monoclinic hafnium dioxide in P2<sub>1</sub>/c, #14, Cu<sub>i</sub>-Si<sub>Hf</sub>, charge 0, spin 1/2, about C1 symmetry, nucleus: Hf with 7 O at 2.04 to 2.24 Å, 5.13 Å from the atom with the most spin; hybrid DFT (HSE06) (remark: hardly checked against measurements for such a metal; the isotropic part lacks core polarization); principal ¹⁷⁷Hf hyperfine value (smallest in size): 6.34 MHz; principal ¹⁷⁷Hf hyperfine value (middle in size): 6.59 MHz; principal ¹⁷⁷Hf hyperfine value (largest in size): 8.18 MHz
α-aluminium oxide, Hf<sub>Al</sub>-Hf<sub>Al</sub>, charge -1, spin 1/2, about Ci symmetry, nucleus: Hf with 6 O at 2.07 to 2.21 Å, part of the defect and with the most spin, mean of 2 alike; hybrid DFT (HSE06) (remark: hardly checked against measurements for such a metal; the orbital term is left out, and may be large; the isotropic part lacks core polarization); principal ¹⁷⁷Hf hyperfine value (smallest in size): -2.23 MHz; principal ¹⁷⁷Hf hyperfine value (middle in size): 17.3 MHz; principal ¹⁷⁷Hf hyperfine value (largest in size): 30.8 MHz
ordered Hf<sub>0.5</sub>Zr<sub>0.5</sub>O<sub>2</sub> in Pc, #7, Y<sub>Zr</sub>-F<sub>O</sub>, polar orthorhombic phase, Hf and Zr in alternate (001) planes, charge +1, spin 1/2, on the O site with 1 Hf and 2 Zr at a mean 2.11 Å, about C1 symmetry, nucleus: Hf with 7 O at 2.09 to 2.24 Å, 2.12 Å from the atom with the most spin; hybrid DFT (HSE06) (remark: a lower, rearranged state exists; the isotropic part lacks core polarization); principal ¹⁷⁷Hf hyperfine value (smallest in size): -18.0 MHz; principal ¹⁷⁷Hf hyperfine value (middle in size): -18.3 MHz; principal ¹⁷⁷Hf hyperfine value (largest in size): -20.1 MHz
hafnon (hafnium orthosilicate), Ti<sub>Hf</sub>-P<sub>Si</sub>, charge -1, spin 1, about Cs symmetry, nucleus: Hf with 8 O at 2.12 to 2.31 Å, 3.6 Å from the atom with the most spin; hybrid DFT (HSE06) (remark: hardly checked against measurements for such a metal; the isotropic part lacks core polarization); principal ¹⁷⁷Hf hyperfine value (smallest in size): 2.01 MHz; principal ¹⁷⁷Hf hyperfine value (middle in size): 2.07 MHz; principal ¹⁷⁷Hf hyperfine value (largest in size): 2.39 MHz